Within ωB97M-V/SMD//B3LYP-D4, the transition state in the aqueous cleavage of the Cd-S bond of Cd(OH)(H2O)2-SH (a cluster model of CdS) by OH⁻ (3 further explicit waters, etchant at 1 mol/L, hydrolysis; at this point: Cd-O forms and Cd-S breaks) is found to have a bond order (Wiberg) of the Cd–S linkage to the departing fragment of 0.04, a central Cd atomic charge (IAO) of 1.53 e, an IAO charge on the leaving S of -0.83 e and a Wiberg bond index of the forming Cd–O bond of 0.10.